Within ωB97M-V, the gas-phase reaction Al(Me-amd)(CH3)2 → AlH(CH3)2 + CH3NC(CH3)NCH2 (Me-amd: N,N'-dimethylacetamidinate) (remark: this method missed its lab check on main-group barriers; the saddle lies below the separated products; a bond opens before this saddle, over an unknown barrier) is found to have a single-step activation entropy at 298 K and 1 bar of -14 J/(mol K). Within ωB97X-D3(BJ), the gas-phase formation of SnCl2F2 and HCl from SnCl3F and HF by protonolysis is found to have a ΔS‡(298 K, 1 bar) relative to separated reactants on the singlet surface of -141.3 J/(mol K) and a ΔE_ZPE (singlet TS minus separated reactants) of -3.7 kJ mol⁻¹. the abstraction reaction MoOCl3 + SiCl3 → MoOCl2 + SiCl4 in the gas phase was studied in ωB97X-D3(BJ), where its entropy of activation at 298 K and 1 bar relative to the separated reactants on the triplet path equals -196.0 J/(mol K) and its change in zero-point energy on going from the free reactants to the triplet transition state equals 4.1 kJ mol⁻¹. the protonolysis reaction RuCl4 + HN(CH3)2 → Ru(N(CH3)2)Cl3 + HCl in the gas phase was studied in ωB97X-D3(BJ) (remark: a ground state's spin is unsure), where its ΔS‡(298 K, 1 bar) relative to separated reactants on the singlet surface equals -166.6 J/(mol K) and its ΔE_ZPE (singlet TS minus separated reactants) equals -7.8 kJ mol⁻¹. Within ωB97X-D3(BJ), the gas-phase protolysis Pt(MeCp)(CH3)3 + CH3C(O)OH → Pt(CH3C(O)O)(MeCp)(CH3)2 + CH4 is found to have a ΔS‡(298 K, 1 bar) relative to separated reactants on the singlet surface of -184.8 J/(mol K) and a ΔE_ZPE (singlet TS minus separated reactants) of -9.3 kJ mol⁻¹. Within ωB97X-D3(BJ), the bimolecular gas-phase exchange SiH2I2 + SiCl(CH3)3 → SiHClI2 + SiH(CH3)3 is found to have a ΔS‡(298 K, 1 bar) relative to separated reactants on the singlet surface of -172.3 J/(mol K) and a ΔE_ZPE (singlet TS minus separated reactants) of 3.3 kJ mol⁻¹. Within PBE0-D3(BJ), the gas-phase reaction SnH3Ph → SnH2 + C6H6 (remark: not checked against measurements) is found to have a single-step entropy of activation, ΔS‡, at 298 K and 1 bar of 0 J/(mol K). Within ωB97X-D3(BJ), the gas-phase formation of ZrI4 and HCl from ZrClI3 and HI by protonolysis is found to have a ΔS‡(298 K, 1 bar) relative to separated reactants on the singlet surface of -146.8 J/(mol K) and a ΔE_ZPE (singlet TS minus separated reactants) of -3.2 kJ mol⁻¹. the gas-phase reaction Y(OMe)3 + H2O → Y(OH)(OMe)2 + MeOH was studied in PBE0-D3(BJ) (remark: not checked against measurements; the saddle lies below the separated products; the reactants first form a complex; the barrier from the reactants' complex may be much higher), where its activation entropy ΔS‡ at 298 K and 1 bar, elementary step, referenced to the isolated reactants equals -140 J/(mol K). Within ωB97X-D3(BJ), the bimolecular gas-phase exchange WH2(CH3)4 + SiH4 → WH3(CH3)3 + SiH3CH3 is found to have a ΔS‡(298 K, 1 bar) relative to separated reactants on the singlet surface of -180.9 J/(mol K) and a ΔE_ZPE (singlet TS minus separated reactants) of 18.0 kJ mol⁻¹. the bimolecular gas-phase exchange SiH3Br + AlH3 → SiH4 + AlH2Br was studied in ωB97X-D3(BJ), where its ΔS‡(298 K, 1 bar) relative to separated reactants on the singlet surface equals -129.0 J/(mol K) and its ΔE_ZPE (singlet TS minus separated reactants) equals 10.3 kJ mol⁻¹. Within ωB97X-D3(BJ), the gas-phase abstraction W((CH3)3CN)2(N(CH3)2)2 + H → W(CH3C(CH2)(CH3)N)((CH3)3CN)(N(CH3)2)2 + H2 is found to have a Δ‡S at 298 K and 1 bar (doublet PES, referenced to separated reactants) of -82.6 J/(mol K) and a zero-point energy correction to the activation enthalpy from separated reactants (doublet pathway) of -6.5 kJ mol⁻¹. Within ωB97X-D3(BJ), the gas-phase formation of SiF3N(CH3)2 and HF from SiF4 and HN(CH3)2 by protonolysis is found to have a ΔS‡(298 K, 1 bar) relative to separated reactants on the singlet surface of -159.7 J/(mol K) and a ΔE_ZPE (singlet TS minus separated reactants) of -5.0 kJ mol⁻¹. the gas-phase protolysis Sc(Me-amd)Cp2 + N2H4 → Sc(Me-amd)(NH2NH)Cp + CpH (Me-amd: N,N'-dimethylacetamidinate) was studied in ωB97X-D3(BJ), where its ΔS‡(298 K, 1 bar) relative to separated reactants on the singlet surface equals -189.8 J/(mol K) and its ΔE_ZPE (singlet TS minus separated reactants) equals -10.8 kJ mol⁻¹. Within ωB97X-D3(BJ), the gas-phase formation of BCl2OC(CH3)(O) and HCl from BCl3 and CH3C(O)OH by protonolysis is found to have a ΔS‡(298 K, 1 bar) relative to separated reactants on the singlet surface of -169.0 J/(mol K) and a ΔE_ZPE (singlet TS minus separated reactants) of -6.9 kJ mol⁻¹. Within ωB97X-D3(BJ), the gas-phase formation of Sn(OH)2Cl2 and HCl from Sn(OH)Cl3 and H2O by protonolysis is found to have a ΔS‡(298 K, 1 bar) relative to separated reactants on the singlet surface of -160.1 J/(mol K) and a ΔE_ZPE (singlet TS minus separated reactants) of -2.3 kJ mol⁻¹. Within ωB97X-D3(BJ), the protonolysis reaction HfI4 + (CH3)3CNH2 → Hf((CH3)3CNH)I3 + HI in the gas phase is found to have a ΔS‡(298 K, 1 bar) relative to separated reactants on the singlet surface of -167.5 J/(mol K) and a ΔE_ZPE (singlet TS minus separated reactants) of -13.2 kJ mol⁻¹. the gas-phase oxidative insertion of Ir(Me-amd)(CO)2 into CH3OH to form IrH(Me-amd)(CH3O)(CO)2 (Me-amd: N,N'-dimethylacetamidinate) was studied in ωB97X-D3(BJ), where its ΔS‡(298 K, 1 bar) relative to separated reactants on the singlet surface equals -174.0 J/(mol K) and its ΔE_ZPE (singlet TS minus separated reactants) equals -6.4 kJ mol⁻¹. Within ωB97X-D3(BJ), the abstraction reaction SnCl4 + SiCl3 → SnCl3 + SiCl4 in the gas phase is found to have a Δ‡S at 298 K and 1 bar (doublet PES, referenced to separated reactants) of -136.5 J/(mol K) and a zero-point energy correction to the activation enthalpy from separated reactants (doublet pathway) of -0.8 kJ mol⁻¹. Within ωB97X-D3(BJ), the gas-phase protolysis Nb(N(CH3)2)5 + CH3CH(CH3)OH → Nb(CH3CH(CH3)O)(N(CH3)2)4 + HN(CH3)2 is found to have a ΔS‡(298 K, 1 bar) relative to separated reactants on the singlet surface of -215.2 J/(mol K) and a ΔE_ZPE (singlet TS minus separated reactants) of 1.7 kJ mol⁻¹. the gas-phase protolysis SnCl4 + (CH3)3CNH2 → Sn((CH3)3CNH)Cl3 + HCl was studied in ωB97X-D3(BJ), where its ΔS‡(298 K, 1 bar) relative to separated reactants on the singlet surface equals -166.4 J/(mol K) and its ΔE_ZPE (singlet TS minus separated reactants) equals -9.5 kJ mol⁻¹. the gas-phase ligand exchange BHCl2 + SiH4 → BH2Cl + SiH3Cl was studied in ωB97X-D3(BJ), where its ΔS‡(298 K, 1 bar) relative to separated reactants on the singlet surface equals -142.5 J/(mol K) and its ΔE_ZPE (singlet TS minus separated reactants) equals 12.5 kJ mol⁻¹. Within ωB97X-D3(BJ), the gas-phase protolysis MoH2Cp2 + H2O2 → MoH(OOH)Cp2 + H2 is found to have a ΔS‡(298 K, 1 bar) relative to separated reactants on the singlet surface of -146.1 J/(mol K) and a ΔE_ZPE (singlet TS minus separated reactants) of -11.2 kJ mol⁻¹. the gas-phase ligand exchange Sc(N(CH3)2)3 + Si2H6 → ScH(N(CH3)2)2 + CH3N(CH3)SiH2SiH3 was studied in ωB97X-D3(BJ), where its ΔS‡(298 K, 1 bar) relative to separated reactants on the singlet surface equals -169.3 J/(mol K) and its ΔE_ZPE (singlet TS minus separated reactants) equals 7.3 kJ mol⁻¹.